When CoTeBr (P3m1) is calculated with vdW-DF2 (remark: without LO-TO splitting), the highest Γ-point phonon frequency is 234 cm⁻¹.
We ran SevenNet-l3i5 (machine-learned potential) on In6AsS4 (Cmcm) (remark: without LO-TO splitting) and found that its highest Γ-point phonon frequency is 277 cm⁻¹.